{"compound": "4H-SiC", "system": "Ge_C center, polytype 4H, C h-site, defect charge +2, spin 2S = 2, no carrier-phonon scattering, orientational average", "method": "HSE06 (partly with r²SCAN force constants) + T-matrix and Boltzmann transport", "remark": "the same calculation in r2SCAN missed its lab check on dopants that give free carriers; the defect's scattering is probably a little low; leaves out scattering by the defect's spin or reorientation; rough, as its electronic state depends on the k-points; the force constants are rough", "threshold defect concentration (lowering the lattice thermal conductivity at 300 K by 10%) [cm⁻³]": 4.6e+17, "threshold defect concentration (lowering the lattice thermal conductivity at 300 K by 50%) [cm⁻³]": 9.2e+18}